Computed values

Calculations on the reaction N-Hf(NMe2)3* + NH3 → N-Hf(NH2)(NMe2)2* + HNMe2 (co-reactant's ligand exchange; following N-H* + Hf(NMe2)4 → N-Hf(NMe2)3* + HNMe2; the grafted Hf is bonded to one NH and one NH2 of the surface) on β-Si3N4(0001) substrate with reactive-site densities of 6.0 NH2/nm² and 6.0 NH/nm² (1.50 nm² surface cell) with transition-state theory on rev-vdW-DF2//r2SCAN+rVV10 (remark: r2SCAN+rVV10 missed its lab check on barriers) yield a log10 of the rate of crossing the barrier in s⁻¹ (from the gas at 1 Torr, per free site, 100 °C) of -0.3, a log10 of the rate of crossing the barrier in s⁻¹ (from the gas at 1 Torr, per free site, 200 °C) of 0.2, a log10 of the rate of crossing the barrier in s⁻¹ (from the gas at 1 Torr, per free site, 300 °C) of 0.6, a log10 of the rate of crossing the barrier in s⁻¹ (from the gas at 1 Torr, per free site, 400 °C) of 0.8, a log10 of the rate constant of crossing the barrier in s⁻¹ (from the adsorbed state, 100 °C) of 2.8 and a log10 of the rate constant of crossing the barrier in s⁻¹ (from the adsorbed state, 200 °C) of 4.9.